Computed values

* mullite-type Bi₂Ga₄O₉: r2SCAN+rVV10 crystal density 7.24 g/cm³, decomposition energy ΔEd (compound minus competing phases) -17 meV/atom, cohesive energy 4.75 eV/atom
* CaHg₂ZnTe₄ [#121]: r2SCAN+rVV10 crystal density 6.04 g/cm³, cohesive energy 2.49 eV/atom